Calculated properties

With r²SCAN+rVV10, we obtain for an F atom (bonded to Ta, and to Si of the surface; one of 2 alike) of intact adsorbed TaF5 on clean CoSi₂(111) surface with Si–Co–Si trilayer termination (coverage = 0.91/nm2) (remark: partly dissociated, with a bond stretched by over 18%) a bond length F-Ta of 2.31 Å, a bond length F-Si (to the surface) of 1.69 Å and a height above the adsorbate-free surface's top heavy atom of 1.7 Å.
With LAK on r²SCAN geometries, we obtain for an O atom (bonded to 3 In and 1 Ga; 3.93 Å from the defect) at an O vacancy holding two H (charge 0; as two H on metals; the missing O was bonded to 3 In and 1 Ga; nearest metals In at 2.1 Å, Ga at 2.2 Å, In at 2.3 Å, In at 2.4 Å and In at 3.3 Å) in amorphous In-Ga-O with In:Ga = 3:1 (remark: such values missed their lab check; a learned potential made the glass) a quadrupole coupling C_Q of ¹⁷O of -3.29 MHz.
With harmonic transition-state theory on optB88-vdW//rev-vdW-DF2, we obtain for the reaction CHCHCH* → C2H2* + CH* on Rh(100) (remark: the same calculation in rev-vdW-DF2 missed its lab check on barriers) a log10 of the forward rate constant in s⁻¹ (200 °C) of 3.1, a log10 of the forward rate constant in s⁻¹ (300 °C) of 4.9, a log10 of the forward rate constant in s⁻¹ (400 °C) of 6.2 and a log10 of the backward rate constant in s⁻¹ (300 °C, per site at unit coverages) of -1.3.
Calculations on a C atom (bonded to 2 H, C and Al, and to Hf of the surface) of intact adsorbed AlEt3 on bare monoclinic HfO2(001) (coverage 0.95 per nm²) with PBEsol ΔSCF on r²SCAN+rVV10 geometries (remark: its lab check passed, but had no case like this; the surface is metastable, as it has a lower form; at best metastable, as a reacted form is lower) yield a core-level C 1s binding energy (from the vacuum level of the adsorbate-free surface, calibrated to one measured line) of 289.43 eV.
With ωB97M-V with measured sublimation enthalpies and rev-vdW-DF2's formation energy of the solid, we obtain for the reaction 2 Ni(PF3)4(g) + 3/2 [Al(N(CH3)2)3]2(g) → Ni2Al3(s) + 8 PF3(g) + 9 CH3NCH2(g) + 9/2 H2(g) (remark: this method missed its lab check) a reaction enthalpy at 298 K of 14.87 eV.
Calculations on the NbOI₂-type phase of monolayer NbOI₂ (+4% equibiaxial strain, relaxation seeded with a polar structure) with PBEsol (remark: not checked against measurements) yield a 2D stress along the metal-oxygen chain axis (positive if tensile) of 2.72 N/m and a 2D stress along the halogen-bridged axis (positive if tensile) of 2.53 N/m.
With PW6B95-D3(BJ)//ωB97X-D3(BJ), we obtain for WO₂Cl₂ + BBr₃ → WO₂BrCl + BBr₂Cl (gas-phase ligand exchange) (remark: not checked against measurements) a reaction enthalpy at 298 K of -14.2 kJ/mol.
With r²SCAN+rVV10, we obtain for the band of the rock of CH3 bonded to N (the highest in wavenumber of 4 such; 3 modes per cell) at the reacting site after the step C-H* + Hf(NMe2)4 → C-Hf(NMe2)3* + HNMe2 on hydrogen-terminated diamond (111) surface with one H on each surface C (0.9 nm² supercell) (remark: the product may have lower forms) a harmonic wavenumber (intensity-weighted mean) of 1272 cm-1.